Computed values

At the rVV10 level, BiSBr (space group P2_1/m) shows a directionally averaged hole effective mass (harmonic mean) of 1.795 m0.
At the rVV10 level, a sheet of CrS2 (space group R3m) (3 layers) shows a directionally averaged hole effective mass (harmonic mean) of 1.728 m0.
According to r²SCAN+D4, LuCa2SbO6 (space group R-3) has a directionally averaged hole effective mass (harmonic mean) of 1.642 m0.
According to GGA-PBEsol, ordered AgCl0.5I0.5 (space group I-42d) has a directionally averaged hole effective mass (harmonic mean) of 0.523 m0, a Hill-averaged shear modulus GH of 4.53 GPa, an E_VRH of 13.04 GPa, a C11 of 37.65 GPa, a C12 of 33.41 GPa and a C13 of 35.19 GPa.
According to LDA, ordered MgSn0.5Si0.5As2 (space group I-4) has a directionally averaged hole effective mass (harmonic mean) of 0.246 m0.
According to rev-vdW-DF2, a sheet of SrBi2O4 (space group R-3m) (2 layers) has a directionally averaged hole effective mass (harmonic mean) of 0.736 m0.
According to GGA-PBEsol, Na2Te2AsPO10 (space group P1) (remark: doubtful) has a directionally averaged hole effective mass (harmonic mean) of 1.203 m0.
According to GGA-PBEsol, KClF6 (space group R-3) has a directionally averaged hole effective mass (harmonic mean) of 3.815 m0, a Hill-averaged shear modulus GH of 7.55 GPa, an E_VRH of 19.46 GPa, a C11 of 23.95 GPa and a C12 of 9.45 GPa.